Simulation summary

RbCl3 [P-1, No. 2] by HSE06 → energy of formation -1.03 eV/atom
Ba2PdGa2 [C2/m, No. 12] by PBEsol → energy of formation -0.50 eV/atom
AgSn2As3 [Cc, No. 9] by PBEsol+D3(BJ) (remark: doubtful: it includes the strain energy of another functional's geometry) → energy of formation 0.08 eV/atom
Mg4PtCu [I422] by PET-OMat-S (machine-learned potential) → energy of formation -0.41 eV/atom
SrPbZr2Se6 [Pmn21, No. 31] by PBEsol → energy of formation -1.30 eV/atom
Al2BP2As [P3m1, No. 156] by TPSS (remark: doubtful: it includes the strain energy of another functional's geometry) → energy of formation -0.31 eV/atom
Sc3Ru2IrAl3 [P-62m, No. 189] by PET-OMat-S (machine-learned potential) → energy of formation -0.70 eV/atom
Hg3STe2 [I-4m2] by LAK (remark: doubtful: it includes the strain energy of another functional's geometry) → energy of formation 0.00 eV/atom
K2TlInAu4I8 [P222, No. 16] by WC → energy of formation -0.73 eV/atom
Pd4CoNi3Ge4 [I-42m] by SevenNet-l3i5 (machine-learned potential) → energy of formation -0.46 eV/atom
Pt5Se9Te [Cm], sheet, 1 layer by HSE06+D3(BJ) (remark: doubtful: it includes the strain energy of another functional's geometry) → energy of formation -0.25 eV/atom
SrLa2Cu6 [P6/mmm, No. 191] by HSE06 (remark: doubtful: it includes the strain energy of another functional's geometry) → energy of formation -0.14 eV/atom
B4AsP3 [P-43m, No. 215] by PBEsol → energy of formation -0.32 eV/atom
Y5P4S [I4/m] by PBEsol → energy of formation -1.84 eV/atom
Nb2Se [P4/nmm, No. 129], 2D form, thickness 1 layer by LDA (remark: doubtful: it includes the strain energy of another functional's geometry) → energy of formation -0.51 eV/atom
In8Sn [I4/mmm, No. 139] by MS-B86bl (remark: doubtful: it includes the strain energy of another functional's geometry) → energy of formation 0.00 eV/atom